crystal & symmetry & system & functional & longitudinal speed of sound in a polycrystal [km/s] & transverse speed of sound in a polycrystal [km/s] & elastic Debye temperature [K] & expt. \\
\hline
beta-mercury sulfide & F$\bar{4}$3m & - & DFT (LDA) & 3.357 & 1.421 & 164.3 & HgS (cinnabar, P3121): longitudinal speed of sound = 2.4 km/s, transverse speed of sound = 1.27 km/s; HgS (phase not stated): Debye temperature = 152 K (calorimetric, extrapolated to 0 K) \\
W7Ta & Pm-3 & - & EAM (force field) & 5.009 & 2.726 & 354.6 & - \\
ordered CaSe$_{0.75}$S$_{0.25}$ & Pm$\bar{3}$m & - & DFT-PBEsol & 5.320 & 3.164 & 358.4 & - \\
ordered Sn$_{0.125}$Si$_{0.875}$ & P$\bar{4}$3m & - & PET-OMAD-S (machine-learned potential) & 6.661 & 3.690 & 439.7 & - \\
LiC & Immm & +0.8% biaxial strain in the (001) plane & DFT-PBEsol & 7.701 & 4.632 & 675.0 & - \\
B2 RuGa & Pm-3m & - & PET-MAD-S 1.6 (machine-learned potential) & 5.245 & 2.703 & 378.7 & - \\
ZrV3 & Fm-3m & - & DFT-PBEsol & 5.302 & 1.951 & 267.4 & - \\
gallium phosphide & - & - & PET-OMAD-S (machine-learned potential) & 5.771 & 3.291 & 400.5 & longitudinal speed of sound = 6.32 km/s (298 K), transverse speed of sound = 3.75 km/s, Debye temperature = 446 K (300 K) \\